Calculated properties

Calculations on a neutral In vacancy in YInSe3 (P3m1) (35-atom cell, from the pure elements) with HSE06+D3(BJ) (remark: doubtful: it includes the strain energy of another functional's geometry) yield a ΔEf of 5.4 eV.